[vdW-DF-C09] Ga₃Cd₅ (space group Pmmm), (010)-plane biaxial strain: +3%, cell clamped out of plane (remark: doubtful): density of electronic states g(E) within roughly 0.2 eV on either side of the Fermi level = 0.348 states/eV per atom
[r²SCAN] orthorhombic lanthanum orthotantalate, [100]–[010] shear strain: +1.5% (remark: doubtful): hole eff. mass (directional harmonic avg.) = 2.563 m0